First-principles data

Formula, Symmetry, System, Method, Remark, Result
KLaSn2O6, "P4/mmm, #123", +2.4% biaxial strain in the (001) plane, MACE-MPA-0 (machine-learned potential), -, energy relative to the unstrained structure 13.23 meV per atom; ⟨σ∥⟩ (tension positive) 6.130 GPa
karrooite (magnesium dititanate), "Cmcm, #63", +1% biaxial strain in the (001) plane, PET-MAD-S 1.6 (machine-learned potential), -, energy relative to the unstrained structure 2.449 meV per atom; ⟨σ∥⟩ (tension positive) 3.410 GPa
SiGe, P-6m2, +1.6% biaxial strain in the (10-10) plane, GFN1-xTB (tight binding), -, energy relative to the unstrained structure 5.458 meV per atom; ⟨σ∥⟩ (tension positive) 2.308 GPa
phosphorus triiodide (PI3), "R-3, #148", -1.5% uniaxial strain along [1-100], LDA, doubtful: this method may have relaxed the cell to another structure than the given one, energy relative to the unstrained structure 0.999 meV per atom; axial stress under uniaxial loading (tensile positive) -0.647 GPa
cubic potassium bismuthide, "Fm-3m, #225", +2% uniaxial strain along [110], PBEsol, -, energy relative to the unstrained structure 0.719 meV per atom; axial stress under uniaxial loading (tensile positive) 0.308 GPa
ordered BiSbSe1.5Te1.5, "R3m, #160", "+2% biaxial strain in the (0001) plane, other dimensions held", PBE+D3(BJ), -, energy relative to the unstrained structure 7.475 meV per atom; ⟨σ∥⟩ (tension positive) 1.942 GPa
ordered Ta0.5Nb0.5C, "P-6m2, #187", "+3% uniaxial strain along [11-20], other dimensions held", PET-OMat-S (machine-learned potential), -, energy relative to the unstrained structure 10.21 meV per atom; axial stress under uniaxial loading (tensile positive) 8.080 GPa
ordered SnS1.5Se0.5, "P21/m, #11", -1.5% biaxial strain in the (001) plane, PET-OMat-S+D3(BJ) (machine-learned potential), -, energy relative to the unstrained structure 4.862 meV per atom; ⟨σ∥⟩ (tension positive) -2.284 GPa
TaRu3, Pm-3m, +0.5% uniaxial strain along [110], LAK, "doubtful: the k-mesh, or the interpolation on it, may be too coarse", energy relative to the unstrained structure 0.291 meV per atom; axial stress under uniaxial loading (tensile positive) 1.453 GPa
α-copper indium diselenide, -, "+2.4% biaxial strain in the (100) plane, other dimensions held", PET-OMat-S (machine-learned potential), -, energy relative to the unstrained structure 9.909 meV per atom; ⟨σ∥⟩ (tension positive) 2.471 GPa
rhombohedral Ba2BiTaO6, -, +1% biaxial strain in the (0001) plane, MACE-MPA-0 (machine-learned potential), -, energy relative to the unstrained structure 2.333 meV per atom; ⟨σ∥⟩ (tension positive) 2.283 GPa
V6SiAs, "Pm-3, #200", -0.5% uniaxial strain along [001], PET-OMAD-S (machine-learned potential), -, energy relative to the unstrained structure 0.252 meV per atom; axial stress under uniaxial loading (tensile positive) -1.317 GPa